crystal & method & volumetric mass density [g/cm³] & average nearest-neighbour interatomic distance [angstrom] & a-axis lattice constant [angstrom] & c lattice constant [angstrom] & avg. NN distance at the Cr site (7 neighbors) [angstrom] & experiment \\
\hline
tetragonal chromium monoboride & PBEsol & 6.418 & 1.953 & 2.892 & 15.54 & 2.166 & density = 6.2 g/cm³ (tetragonal), a = 2.94, c = 15.72 Å (MoB type (low-temperature modification)) \\